Calculated properties

crystal & space group & functional & atomic volume [Å^3/atom] \\
\hline
IrGaGe & F$\bar{4}$3m, #216 & vdW-DF3-opt2 & 17.4 \\
ScTiCuGa & P4mm & OFR2 & 16.0 \\